DFT results

Formula; Space group; Case; Theory; Remark; Result
Cu3Sn; I4/mmm, tetragonal; neutral Cu vacancy (V_Cu) (site 1 of 2), 32-atom cell, Sn-rich; r²SCAN; doubtful; ΔEf 0.16 eV
FeNi2W; P4/mmm; -; vdW-DF2; -; density of states within about 0.4 eV of the Fermi energy 0.763 states/eV per atom